Simulation summary

Crystal	Symmetry	System	Method	Result
tetragonal Ni2ZrSi2	I4/mmm	-	LDA	μ_s (repulsion due to spin fluctuations) 0.13
monoclinic CdK2P2O7	C2/c	-	r2SCAN	ρ_calc 3.64 g/cm^3; energy relative to competing phases -25 meV/atom; cohesive energy 4.79 eV/atom
CsNbO3	P-1	(100) surface	r2SCAN+rVV10	surface energy γ 0.28 J m⁻²
orthorhombic IrRe(100) surface	Pmma	-	PBE	E_vac − E_F 5.37 eV
MgBrCl	P-3m1	-	r2SCAN	electronic dielectric permittivity ε_el (r2SCAN meta-GGA) 2.88
tetragonal AuHf	P4/nmm	-	PBE	ρ_calc 15.85 g/cm^3; energy relative to competing phases -27 meV/atom; cohesive energy 5.27 eV/atom; Fermi-level density of states 0.51 per eV per atom
threefold F beside Y in HfO2, 2 nm on 1.17 nm of SiO2	-	-	HSE06 trap levels in a Markov noise model with charge-sheet steps	log10(RTN/µV) 1.91
orthorhombic GaI	Cmcm	-	HSE06+D3	theoretical band gap E_g 1.74 eV